Sc₇Ga₂Te₂ (space group Imm2) by r²SCAN+rVV10 => E_form -0.81 eV atom⁻¹
NbSiAs (space group P4/nmm) by DFT-r2SCAN => E_form -0.65 eV atom⁻¹
Hf₄N₃ (space group R3m) by DFT-r2SCAN => E_form -1.64 eV atom⁻¹
RbSb₅S₈ (space group Cm) by r²SCAN+rVV10 => E_form -0.43 eV atom⁻¹
ScRuSi (space group Pnma) by DFT-r2SCAN => E_form -0.94 eV atom⁻¹
Li₂MnSnSe₄ (space group I-4) by DFT-r2SCAN => E_form -0.97 eV atom⁻¹
Nb3In (space group Pm-3n) by DFT-r2SCAN => E_form -0.05 eV atom⁻¹
defect chalcopyrite manganese gallium sulfide by DFT-r2SCAN => E_form -0.92 eV atom⁻¹
Mg₂TeO₅ (space group Cmcm) by DFT-r2SCAN => E_form -2.08 eV atom⁻¹
Zr₃TlS (space group Pm-3m) by DFT-r2SCAN => E_form -0.53 eV atom⁻¹
Ba3Rh(CN)3 (space group P63/m) by DFT-r2SCAN => E_form -0.74 eV atom⁻¹
Sc₃AgO (space group P4/mbm), no spin by DFT-r2SCAN => E_form -1.44 eV atom⁻¹
Ag₅Cl₇ (space group P-1) by r²SCAN+rVV10 => E_form -0.65 eV atom⁻¹
Sr₅Ga₃ (space group I4/mcm) by DFT-r2SCAN => E_form -0.38 eV atom⁻¹
Ruddlesden-Popper Ca₄Ti₃O₁₀ by DFT-HSE06 => E_form -3.24 eV atom⁻¹; vs measured: formation enthalpy = -5671.7 kJ/mol (298 K)
AgSnSe2 (space group R-3m) by r²SCAN+rVV10 => E_form -0.36 eV atom⁻¹; vs measured: AgSnSe2 (Fm-3m): formation enthalpy = -124.9 kJ/mol (298 K)